Calculated properties

[PBE0-D3(BJ)/SMD//B3LYP-D4] aqueous-phase acidic hydrolysis of the silicon–nitrogen bond by H3O⁺ in silicon nitride modeled as the Si(NH2)(OH)2-NHSiH3 cluster, 3 further explicit waters, etchant at 1 mol/L, associative path (remark: this method missed its lab check; ωB97M-V's Si-N barriers are far below those from measured etch rates): Gibbs energy barrier at 25 °C (largest rise from the reactants or any minimum reached first) = 25.7 kJ/mol, log10 of the Eyring rate per bond in s⁻¹ (25 °C, 1 mol/L of etchant) = 8.3